DFT results

Within transition-state theory on r2SCAN+rVV10, the reaction Zr(NMe2)4 → Zr(NMe2)3* + NMe2* (Zr(NMe2)4 = tetrakis(dimethylamido)zirconium) at a full inhibitor layer of butanethiol (bound by BuSH → C4H9S* + ½ H2; 6.1 per nm²), less one molecule per cell, on bare Cu(111) surface (1.48 nm² cell, gas at 10 Pa) (remark: not checked against measurements; a higher saddle may lie on the way; a product has no bond to the surface, and might desorb; a surface atom is drawn up, over an unknown barrier; an unconfirmed saddle; the product can fall back, so it assumes a further step that takes 1 s; with estimated vibrations) is found to have a log10(r<sub>net</sub> / s⁻¹) per site at 150 °C, competing reactions neglected of -43.2, a log10(r<sub>net</sub> / s⁻¹) per site at 250 °C, competing reactions neglected of -37.4 and a log10(r<sub>net</sub> / s⁻¹) per site at 350 °C, competing reactions neglected of -34.2.

An O atom (bonded to 3 In; 3.54 Å from the defect) at interstitial H (charge -1; as a hydroxyl; nearest metals In at 2.6 Å, In at 2.6 Å, In at 2.8 Å, In at 2.9 Å and In at 3.0 Å) in non-crystalline In–Ga–Zn oxide with [In]:[Ga]:[Zn] = 10:1:1 was studied in HSE06 on r2SCAN geometries (remark: such values missed their lab check; a learned potential made the glass; it may ionize in a larger cell; metals trap two of the electrons, and in HSE06 such forms are almost never as stable as charge +1; includes a lasting rearrangement of the glass), where its ¹⁷O quadrupolar coupling constant C_Q equals 1.72 MHz.

Within r²SCAN, an O vacancy with added N near the interface of amorphous Al2O3 on amorphous SiO2 (0.6 Å into the amorphous Al2O3 from interface 1) (remark: one site in one model; a lower structure may be missing; an unsure charge correction; not checked against measurements) is found to have an energy released on binding a free N atom, with the defect in charge state +2 both before and after of 2.46 eV and a N binding energy with E<sub>F</sub> at the valence band edge of a-Al<sub>2</sub>O<sub>3</sub> (free-atom reference, positive = bound) of 2.46 eV.

Within one-shot HSE06 on r2SCAN+rVV10 orbitals and geometries, a freestanding (001)-oriented HfO<sub>2</sub> thin film 6 cation layers thick, cut from the ferroelectric orthorhombic Pca2_1 phase (polar axis c, 1×2 cell, with 2 × (OH⁻ added on the positive face and H⁺ added on the negative face), doped with 2 Al for Hf and 1 O vacancy per 52 Å² cell, dopants in the outermost cation layer at the polarization's negative face) (remark: the same calculation in r2SCAN+rVV10 missed its lab check; the doped film is only metastable with the dopants in the middle) is found to have a dopant segregation energy referenced to the central layers of the film (negative values favour segregation) of -0.929 eV per Al.

Within DD-PBE0, Cl interstitial in amorphous In-Ga-O (In:Ga = 1:5) (at a site where it rests at charge -1 as a chloride ion, with Cl bonded to Ga at 2.27 Å, Ga at 2.60 Å, Fermi level at the conduction band minimum, against ½Cl2) (remark: a learned potential made the glass; not checked against measurements; one site in one model) is found to have a formation energy at charge -1 of -0.70 eV.

Within r2SCAN-D4//ωB97X-D3(BJ), the gas-phase ion-pair formation e⁻ + HfCl3(OAc) → HfCl2(OAc)⁺ + Cl⁻ + e⁻ (remark: not checked against measurements) is found to have a thermochemical threshold at 0 K of 7.97 eV.

Within r²SCAN, NiSbS [P213] (r2SCAN structure) is found to have an average Fermi velocity of 3.58 ×10⁵ m/s.

The reaction AsH3(g) → AsH2* + H* (dissociative adsorption; AsH2 goes to the Ge atom and H to the Sn atom) at the two atoms of one dimer (bare Ge and bare Sn) on clean (001) surface of germanium with 2×1 periodicity (2.56 nm² cell) was studied in transition-state theory on rev-vdW-DF2//r2SCAN+rVV10 (remark: r2SCAN+rVV10 missed its lab check on barriers), where its base-10 logarithm of the per-site rate (s⁻¹, per free site) of barrier crossing from the gas at 1 Torr and 300 °C equals -0.2, its base-10 logarithm of the per-site rate (s⁻¹, per free site) of barrier crossing from the gas at 1 Torr and 400 °C equals 0.1, its base-10 logarithm of the per-site rate (s⁻¹, per free site) of barrier crossing from the gas at 1 Torr and 500 °C equals 0.4, its log10 of the rate constant in s⁻¹ from the adsorbed state at 300 °C equals 5.1, its log10 of the rate constant in s⁻¹ from the adsorbed state at 400 °C equals 6.2 and its log10 of the rate constant in s⁻¹ from the adsorbed state at 500 °C equals 7.0.

Within r2SCAN+rVV10, the reaction Ru(tmm)(CO)3 → Ru(tmm)(CO)2* + CO (Ru(tmm)(CO)3 = tricarbonyl(trimethylenemethane)ruthenium) at a full inhibitor layer of acetylacetone (enol) (bound by Hacac + OH* → C5H7O2* + H2O; 3.3 per nm²), less one molecule per cell, on amorphous HfO<sub>2</sub> with 6.7 OH/nm² (1.19 nm² cell) (remark: not checked against measurements; one patch of a glass that a learned potential made) is found to have an E(adsorbed products) − E(separated reactants) of 1.31 eV and an E(separated products) − E(separated reactants) of 1.18 eV.

Within B2GP-PLYP-D3(BJ)//ωB97X-D3(BJ), the electron-induced ion-pair dissociation of gaseous Nb(SiH<sub>3</sub>)F<sub>4</sub> into SiH<sub>3</sub>⁺ and NbF<sub>4</sub>⁻ (remark: not checked against measurements) is found to have a thermochemical threshold at 0 K of 8.26 eV.

A carbon self-interstitial (C<sub>i</sub>) in zinc blende silicon carbide (3C polytype, charge 0, spin 1, about D2d symmetry) was studied in HSE (remark: such values missed their lab check; not corrected for spin contamination), where its D<sub>SS</sub> equals 2308 MHz and its spin-spin ZFS parameter abs(E<sub>SS</sub>) equals 0.00 MHz.

an individual ruthenium atom adsorbed on the (110) surface of tantalum under an equibiaxial compressive strain of 1.5% was studied in GGA-PBEsol (remark: the same calculation in r2SCAN+rVV10 missed its lab check on metal adatoms), where its adatom binding energy relative to the free atom (negative = bound) equals -7.717 eV.

the gas-phase reaction SrCp2 + H2O → SrCp(OH) + CpH was studied in transition-state theory on PBE0-D3(BJ) (remark: not checked against measurements; the saddle lies below the separated products; the barrier from the reactants' complex may be much higher), where its log10 of the pseudo-first-order rate constant in s⁻¹ at 100 Pa of co-reactant and 200 °C equals -0.1, its log10 of the pseudo-first-order rate constant in s⁻¹ at 100 Pa of co-reactant and 300 °C equals 1.3 and its log10 of the pseudo-first-order rate constant in s⁻¹ at 100 Pa of co-reactant and 400 °C equals 1.5.

A cobalt dopant on a gallium site (Co<sub>Ga</sub>) in gallium nitride (charge 0, spin 2, about Cs symmetry, nucleus: Ga with 4 N at 1.94 to 1.95 Å, 3.18 Å from the atom with the most spin, mean of 2 alike, the higher in isotropic coupling's size of 2 such) was studied in r2SCAN on HSE06 geometries (remark: the isotropic part lacks core polarization; in a test radical the isotropic part was over 25% off the all-electron value), where its isotropic hf interaction constant a of ⁶⁹Ga equals 6.45 MHz and its dipolar hyperfine coupling T(⁶⁹Ga) (A∥ = A<sub>iso</sub> + 2T) equals 1.56 MHz.

Si (Fd-3m) with Sb on 0.463% of the Si sites (2.3×10²⁰ cm⁻³) (periodic array of neutral dopants, at the undoped r2SCAN lattice, no spin-orbit coupling) was studied in LAK on r2SCAN geometries (remark: not checked against measurements), where its doped-to-undoped band velocity ratio at the Fermi surface, corrected for supercell band folding equals 0.97, its Bloch character of the unfolded band at the Fermi energy equals 97 %, its projection of the band onto Sb atoms at the Fermi surface equals 2.9 % and its pre-doping band weight on the replaced atom at E<sub>F</sub> equals 0.5 %.

A Zn atom (bonded to 4 O at 1.89 to 2.00 Å) in non-crystalline In–Ga–Zn oxide with [In]:[Ga]:[Zn] = 1:3:6 (defect-free, quenched sample 4) was studied in r²SCAN (remark: such values missed their lab check; a learned potential made the glass), where its ⁶⁷Zn quadrupolar coupling constant C_Q equals -26.3 MHz and its EFG asymmetry parameter η equals 0.52.